Formula & Symmetry & Case & Theory & Remark & ΔE$_{sub}$ [eV] \\
\hline
monoclinic As$_{2}$Se$_{3}$ & P2$_{1}$/c & Pb$_\text{As}$ defect (site 2 of 2), 1 of 16 replaced & r2SCAN+rVV10 & doubtful & 0.09 \\
η2-CuAl & - & Hg$_\text{Al}$ defect (next to 5 Al and 6 Cu), 1 of 15 replaced & r2SCAN & - & 0.91 \\
SeS$_{2}$ & P1 & Te$_\text{Se}$ defect (site 1 of 2), 1 of 12 replaced & PBEsol+D3(BJ) & doubtful: it includes the strain energy of another functional's geometry & 0.01 \\
Ca$_{2}$Rh$_{4}$AlSi$_{3}$ (calcium rhodium aluminum silicide) & C222 & As$_\text{Si}$ defect (4-fold site), 1 of 9 replaced & PBEsol & doubtful: it relaxed to a cell whose proportions differ from the given one's by over 8% & 0.31 \\